Simulation summary

With LAK on r2SCAN geometries, we obtain for a Zn atom (bonded to 4 O; 2.91 Å from the defect) (the higher in coupling of 2 such) at an O vacancy with one H 3.6 Å away (charge -1; as H on metal; the missing O was bonded to 2 In and 1 Zn; the metals nearest to the vacant site are Zn at 1.4 Å, Ga at 1.5 Å, In at 2.4 Å, Zn at 2.9 Å and Zn at 3.5 Å) in amorphous InGaZnO4 quenched at 3 K/ps (remark: such values missed their lab check; a learned potential made the glass; metals trap two of the electrons, and in HSE06 such forms are almost never as stable as charge +1) a quadrupole coupling C_Q of ⁶⁷Zn of 28.1 MHz. Calculations on vacancy-assisted lanthanum migration in tetragonal Ru2Al3 (I4/mmm) (substitutional on the Al site, paired with V_Al) with optB86b-vdW on r2SCAN geometries (remark: not checked against measurements; activation energies built on it missed their lab check) yield a migration barrier (within the (001) plane) of 2.38 eV, a upper bound on the migration barrier (in all three dimensions) of 4.29 eV and a top of the highest hop in which the guest moves (above the lowest guest-vacancy pair) of 2.38 eV. With DFT (r2SCAN), we obtain for an O atom (bonded to 2 In and 2 Ga at 1.84 to 2.31 Å) in amorphous indium gallium oxide with an atomic In:Ga ratio of 2:1 (sample 8, generated by quenching, no defect introduced) (remark: such values missed their lab check; a learned potential made the glass) a quadrupole coupling C_Q of ¹⁷O of -1.59 MHz and a field-gradient asymmetry η of 0.17. Calculations on cubic rhodium aluminide (Pm-3m) (tensile axis ∥ [100], all other σij = 0) with DFT (r2SCAN) yield a transverse strain (perpendicular to the load and to [010], at 1% tensile strain) of -0.3 %, a transverse strain (perpendicular to the load and to [010], at 2.5% tensile strain) of -0.8 %, a transverse strain (perpendicular to the load and to [010], at 5% tensile strain) of -1.7 %, a transverse strain (perpendicular to the load and to [010], at 7.5% tensile strain) of -2.5 %, a transverse strain (perpendicular to the load and to [010], at 10% tensile strain) of -3.2 % and a transverse strain (perpendicular to the load and to [010], at 12.5% tensile strain) of -3.9 %.